| Crystal | Space group | measured | Functional | Remark | Formation energy [eV/atom] |
|---|---|---|---|---|---|
| Cd3Hg3Se5Te | P3m1 | - | PBEsol | - | -0.36 |
| Mg2SiO4 (magnesium orthosilicate) | P-3m1 | Mg2SiO4 (forsterite, Pnma): formation enthalpy -520.4 kcal/mol (298 K) | r²SCAN+D3(BJ) | - | -3.06 |
| K2LiSb (potassium lithium antimonide) | R3m | - | r2SCAN | - | -0.57 |
| ZrFe2Ga | Fm-3m | - | r2SCAN | - | -0.09 |
| GeSnS2 | Amm2 | - | RPA@r²SCAN | - | -0.38 |
| Cd6STe5 | P-3m1 | - | optB86b-vdW | doubtful: it includes the strain energy of another functional's geometry | -0.31 |
| Ba2CdSbO6 | Fm-3m | - | vdW-DF2 | - | -2.14 |
| HfRu2As2 (hafnium ruthenium arsenide) | I4/mmm | - | PBEsol | - | -0.35 |